{"compound": "tetragonal YPd5Al4", "space_group": "P4/mmm", "system": "[100] axis strained uniaxially by -0.75%", "method": "r²SCAN+SOC", "remark": "doubtful", "density of states within about 0.2 eV of the Fermi energy [states/eV per atom]": 0.373}
{"compound": "monoclinic AgCu2AsSe3S", "space_group": "Cm", "method": "MACE-MPA-0 (machine-learned potential)", "volume per atom [Å³ per atom]": 22.6}
{"compound": "orthorhombic BiNbO4", "space_group": "Cmc21", "system": "ε_biax = -0.75% in the (001) plane", "method": "HSE06", "calculated energy band gap [eV]": 3.78, "experiment": "unstrained BiNbO4 (phase not stated): band gap 2.6 eV"}
{"compound": "monoclinic HfZr3Se12", "space_group": "Cm", "system": "under uniaxial strain of +3% in the [010] direction, other dimensions fixed", "method": "HSE06+D3", "calculated smallest direct gap [eV]": 1.619, "strain energy per atom [meV per atom]": 8.216, "uniaxial stress σ (positive in tension) [GPa]": 3.587}
{"compound": "Ti4O5", "space_group": "I4/m", "system": "-2% biaxial strain in the (100) plane", "method": "PET-OMat-S (machine-learned potential)", "volume per atom [Å³ per atom]": 10.0}
{"compound": "trigonal Hf3ZrS5Se3", "space_group": "P3m1", "method": "PET-OMAD-S+D3(BJ) (machine-learned potential)", "incompressibility [GPa]": 47}
{"compound": "tetragonal CsFeSb", "space_group": "P4/nmm", "system": "external pressure of 2 GPa", "method": "mBEEF", "net magnetization [μB per atom]": 0.00}
{"compound": "orthorhombic Cu2SnTe3", "space_group": "Imm2", "system": "ε_biax = +0.5% in the (010) plane", "method": "PBEsol", "density of states within about 0.2 eV of the Fermi energy [states/eV per atom]": 0.154, "strain energy per atom [meV per atom]": 0.423, "⟨σ∥⟩ (tension positive) [GPa]": 0.470}